{"formula": "Ga4NP2As", "sg": "P3m1", "case": "P3m1 order with 40% unlike pairs", "xc": "GGA-PBEsol", "energy difference ΔE with respect to the P3m1 arrangement having 20% dissimilar-atom pairs [meV/atom]": -0.850}
{"formula": "Zr3TiSb2As2", "sg": "P-3m1", "case": "P3m1 order with 5% unlike pairs", "xc": "TPSS", "remark": "doubtful: it includes the strain energy of another functional's geometry", "energy difference ΔE with respect to the P3m1 arrangement having 20% dissimilar-atom pairs [meV/atom]": 2.565}
{"formula": "Hf2TiSiC4", "sg": "P3m1", "case": "P3m1 order with 30% unlike pairs", "xc": "HSE", "energy difference ΔE with respect to the P3m1 arrangement having 20% dissimilar-atom pairs [meV/atom]": -17.41}
{"formula": "CdMg₂S₄Zn", "sg": "No. 156", "case": "P3m1 order with 10% unlike pairs", "xc": "r²SCAN", "energy difference ΔE with respect to the P3m1 arrangement having 20% dissimilar-atom pairs [meV/atom]": -0.068}
{"formula": "MgCd2HgTe4", "sg": "P3m1", "case": "P3m1 order with 10% unlike pairs", "xc": "AM05", "remark": "doubtful: it includes the strain energy of another functional's geometry", "energy difference ΔE with respect to the P3m1 arrangement having 20% dissimilar-atom pairs [meV/atom]": -1.181}
{"formula": "Al₃As₈Ga₃In₂", "sg": "No. 156", "case": "P3m1 order with 30% unlike pairs", "xc": "HSE12s", "remark": "doubtful: it includes the strain energy of another functional's geometry", "energy difference ΔE with respect to the P3m1 arrangement having 20% dissimilar-atom pairs [meV/atom]": 0.389}
{"formula": "C₄HfSi₂W", "sg": "No. 156", "case": "P3m1 order with 40% unlike pairs", "xc": "vdW-DF2", "remark": "doubtful: it includes the strain energy of another functional's geometry", "energy difference ΔE with respect to the P3m1 arrangement having 20% dissimilar-atom pairs [meV/atom]": 71.98}
{"formula": "C₄Hf₂SiZr", "sg": "No. 156", "case": "P3m1 order with 40% unlike pairs", "xc": "SevenNet-0 (machine-learned potential)", "energy difference ΔE with respect to the P3m1 arrangement having 20% dissimilar-atom pairs [meV/atom]": 7.153}